HSEsol run on ordered Hf0.5Ti0.5S2 [P2/m, No. 10] (remark: doubtful: the step to a band edge, which was taken from another method's bands, may not hold here) finished: theoretical energy gap = 0.8 eV
DFT (PBE) run on K8Sb5P [Cm] finished: E_form = -0.4 eV per atom
HSE06 hybrid DFT run on Sb2Se2Te, Si_Sb (next to 6 Se) in a sheet, under -1.6% of biaxial strain in its plane, 7.14% Si (remark: doubtful: differences from other cells or methods may come from unequal k-meshes, smearings or other settings) finished: CBM depth below vacuum = 4.8 eV
HSEsol run on ZnHgCdS3 [Cm, No. 8], Se_S (next to 3 Cd and 1 Hg), 1 in 18 finished: theoretical largest spacing between adjacent energy levels near the Fermi level = 1.544 eV, theoretical gap between the highest occupied and lowest unoccupied levels = 1.544 eV